| Crystal | System | Functional | Remark | Result |
|---|---|---|---|---|
| Ge(100)(2×1) with 0.5 ML OH and 0.5 ML H paired on each dimer, with OH confined to one side of the row | N atom (in C9H24HfN3; bonded to 2 C and Hf; one of 3 alike) of the adsorbed product of the step O-H* + Hf(NEtMe)4 → O-Hf(NEtMe)3* + HNEtMe, surface coverage 0.78 nm⁻² | r2SCAN ΔSCF on r2SCAN+rVV10 geometries | not checked against measurements; the product may have lower forms | change in N 1s binding energy from its value for N bonded to 2 C and one Hf in tetrakis(ethylmethylamido)hafnium(IV) vapour -0.48 eV; N 1s initial-state shift vs. N bonded to 2 C and Hf in TEMAHf vapor 0.57 eV; screening part of the N 1s CLS (ref. N bonded to 2 C and Hf in TEMAH gas) -1.05 eV |
| adsorbed Al(CH2CHCH2) on Al/Rh-terminated RhAl(110) | - | RPBE//rev-vdW-DF2 | the same calculation in rev-vdW-DF2 missed its lab check | E_f [reference phases: Al(s), CH4(g), H2(g)] 2.47 eV |
| step Ta(CH3)I4* + H* → TaI4* + CH4* on Al3Ta(110) with Al termination | - | r2SCAN+rVV10//rev-vdW-DF2 | this method puts whole depositions too far uphill | ΔEr (each adsorbed species calculated separately) -1.40 eV |
| uncovered Ru(0001) compared with a SiOCH surrogate, methylated amorphous SiO2 carrying 2.8 Si-bound CH3 and 1.4 OH per nm² | initial uptake of (1-ethyl-1,4-cyclohexadiene)(ethylbenzene)ruthenium after the inhibitor butylphosphonic acid (100 Pa; a full layer wherever it stays), precursor gas at 10 Pa | transition-state theory on optB88-vdW//r2SCAN+rVV10 (no better than guessing on published processes) | r2SCAN+rVV10 missed its lab check on sticking probabilities; first steps on ideal surfaces, not a film's selectivity; one patch of a glass that a learned potential made; the limits are for a further step that takes 1 s or no time; the slab may have a lower form; this approach missed its lab check on selectivity; uptake on Ru(0001) may be too low; uptake on SiOCH may be too low | log10 uptake-rate ratio, Ru(0001) over SiOCH, at 150 °C (lower bound) -61.0; log10 uptake-rate ratio, Ru(0001) over SiOCH, at 250 °C (lower bound) -48.9; log10(uptake rate on Ru(0001) / uptake rate on SiOCH) at 150 °C, upper limit -57.5; log10(uptake rate on Ru(0001) / uptake rate on SiOCH) at 250 °C, upper limit -43.5 |